formula  space group  system  theory  remark  result
gas-phase dissociative electron attachment e⁻ + iPr → C3H6 + H⁻  -  parent molecule: isopropyl radical  ωB97M-V//ωB97X-D3(BJ)  not checked against measurements  0 K thermochemical limit for the reaction 0.78 eV
fluorinated m-ZrO₂(1̄11) with 18.0 F/nm²  -  reaction Zr* + 4 F* + Hacac(g) → Zr vacancy + ZrF3(acac)(g) + HF(g) at a top Zr atom (originally bonded to already come out onto the surface, 6.4 Å from its site, and has 6 F), restructured surface, 1.33 nm² supercell  ωB97M-V//r2SCAN+rVV10  r2SCAN+rVV10 missed its lab check on which materials etch; the surface has many rebuilt forms, and lower ones may exist; the surface is metastable, as it has a lower form  energy change of the overall reaction per etched atom 2.23 eV
polar Pca2₁ phase of ZrO₂ with 6.25 cat.% Dy and compensating vacancies on 1.56% of O sites  -  unstressed, one Zr₃₀Dy₂O₆₃ SQS, uniform polarization inversion, SA-type oxygen displacement across the cation planes, Pbcm structure on the path  DFT (r2SCAN)  the same calculation in r2SCAN+rVV10 missed its lab check; real films switch at far lower fields  homogeneous-switching coercive field from the path's steepest slope, forward 15.8 MV/cm; intrinsic coercive field for backward switching, from the steepest slope of the energy path 14.9 MV/cm
H:InP(001)-2×2  -  reaction CH3(g) + H* → CH4(g) (abstraction by a radical) at a surface P atom, 1 H atom per dimer, A_cell = 1.39 nm²  transition-state theory on HSE06-D3(BJ)//r2SCAN+rVV10  r2SCAN+rVV10 missed its lab check on barriers  log₁₀ of the rate of crossing the barrier from the gas, per free site, in s⁻¹, at p = 1 Torr and T = 400 °C 4.8; log₁₀ of the rate of crossing the barrier from the gas, per free site, in s⁻¹, at p = 1 Torr and T = 550 °C 4.7; log₁₀ of the rate of crossing the barrier from the gas, per free site, in s⁻¹, at p = 1 Torr and T = 700 °C 4.7
the reaction SiHN(C(CH3)(NCH(CH3)2))(CH(CH3)2)* → SiN(C(CH3)(NCH(CH3)2))(CH(CH3)2)* + H* on Si-terminated CoSi2(111)  -  -  harmonic transition-state theory on r2SCAN+rVV10//rev-vdW-DF2  the same calculation in rev-vdW-DF2 missed its lab check on barriers  log10 k_fwd (s⁻¹) at 200 °C 4.2; log10 k_fwd (s⁻¹) at 300 °C 5.7; log10 k_fwd (s⁻¹) at 400 °C 6.8; 300 °C reverse rate constant per site at unit coverages, log10(k/s⁻¹) -1.6
reaction Rh(MeCp)(chd)* + O* → Rh(cyclo[C(CH2)CHCHCHCH])(chd)* + OH* on Rh(111)  -  chd: 1,3-cyclohexadiene  optB88-vdW//rev-vdW-DF2  the same calculation in rev-vdW-DF2 missed its lab check  activation barrier from reactants adsorbed at infinite separation 1.16 eV
bixbyite In₂O₃  -  Ru_In defect, charge +2, spin 3/2, on the In site with 6 O at a mean 2.18 Å, about S6 symmetry, nucleus: Ru with 6 O at 1.96 to 1.97 Å, part of the defect and with the most spin  DD-PBE0 on HSE06 geometries  transition-metal guests' couplings missed their lab check; the orbital term is left out, and may be large  A_iso(¹⁰¹Ru) 66.8 MHz; dipolar hyperfine coupling T of ruthenium-101 (A∥ = a_iso + 2T) -1.39 MHz
diamond-cubic Ge  Fd-3m  As on Ge's site next to C on Ge's site, at the measured lattice, charge -1, atom: As with 3 Ge at 2.46 to 2.47 Å and 1 C at 3.04 Å, part of the defect  DFT (r2SCAN)  -  ground-state Bader charge of As -0.28 e
ZrO₂ in the antipolar Pbca phase with Mo substituting on 12.5% of cation sites and cation vacancies on 6.25% of cation sites compensating the charge  -  σ = 0, single SQS configuration, Zr₂₆Mo₄O₆₄  DFT (PBEsol)  not checked against measurements  shortest axis of the pseudocubic unit cell 4.973 angstrom; intermediate-length cell edge in the pseudocubic setting 5.062 angstrom; longest pseudocubic lattice parameter 5.229 angstrom
O interstitial in 1:1:4 (In:Ga:Zn) amorphous In-Ga-Zn oxide  -  at a site where it rests at charge 0 as a peroxide ion, with O bonded to Zn at 1.94 Å, Zn at 1.94 Å, In at 2.54 Å, and O bonded to In at 2.12 Å, Zn at 2.21 Å  HSE06 (relaxed in HSE06)  a learned potential made the glass; not checked against measurements, and a related check on crystals missed; one site in one model; a lower form of another sort isn't counted  (0/1−) CTL below the CBM 0.48 eV; (1−/2−) CTL below the CBM 1.51 eV; acceptor ionization energy (0/1−) 1.88 eV; (1−/2−) CTL above the VBM 0.84 eV
4H-SiC  P63mc  Si on C's site next to interstitial N, 4H polytype, charge +1, on the C site with 4 Si at 1.88 to 1.90 Å, atom: C with 5 Si at 1.95 to 2.10 Å, 2.1 Å from the defect  r2SCAN ΔSCF  such values missed their lab check  C 1s binding energy shift with respect to the corresponding site in the pristine bulk 1.62 eV; ΔE_B(C 1s) relative to the perfect-crystal C site average 1.59 eV; initial-state contribution to the C 1s core-level shift relative to the same site in the perfect crystal 1.90 eV; final-state term of the C 1s CLS (referenced to the equivalent site in the defect-free bulk) -0.28 eV
RhSi  Pnma  -  DFT (r2SCAN)  not checked against measurements  open Fermi surface sheets as a percentage of total Fermi surface area 57 %; closed hole pocket share of the Fermi surface area 43 %
H-covered Si(001)-2×1, with one P atom in the nearest like top site that isn't bonded to the site  -  reaction H* + H* → H2(g) (recombinative desorption) at neighbouring atoms of two dimers in one row (Si-H and Si-H), no H on P, 2.36 nm² cell  HSE06-D3(BJ)//r2SCAN+rVV10  not checked against measurements  E_rxn to fully separated products 2.32 eV; reaction energy, final state = products on the surface before desorption 2.25 eV; desorption energy of the gaseous product 0.08 eV
SiHMe3 adsorbed on bare Cu(111)  -  coverage 1.14 per nm², intact  rev-vdW-DF2  -  closest bonding distance of adsorbate H to surface Cu 1.73 angstrom
Hf₀.₅Zr₀.₅O₂ with the monoclinic P21/c structure and dual cation substitution by Ga (12.5%) and Nb (12.5%)  -  σ = 0, single SQS configuration, Hf₁₂Zr₁₂Ga₄Nb₄O₆₄  hybrid DFT (HSE06)  not checked against measurements  calculated band gap (counting any defect levels) 4.6 eV
α-cristobalite SiO2(101) with 4.9 single silanols per nm²  -  adsorbed product of the step O-SiMe3* + Al2Me6 → O-Al2Me5* + SiMe4 (earlier: SiMe3(NMe2) binds at O-H and loses NMe2 as HNMe2), coverage 0.61 per nm²  r2SCAN on r2SCAN+rVV10 geometries  the product may have lower forms  vacuum level (VL) shift due to the adsorbate, referenced to the adsorbate-free surface -0.16 eV